CH₂CNC(ads) → CHCNC(ads) + H(ads) on the Ru(10-15) surface was studied in harmonic transition-state theory on optB88-vdW//rev-vdW-DF2 (remark: the same calculation in rev-vdW-DF2 missed its lab check on barriers), where its log10(kf/s⁻¹) at 200 °C equals 4.6, its log10(kf/s⁻¹) at 300 °C equals 6.1, its log10(kf/s⁻¹) at 400 °C equals 7.2 and its log10 of the reverse reaction rate per site in s⁻¹ at unit coverages and 300 °C equals 5.7.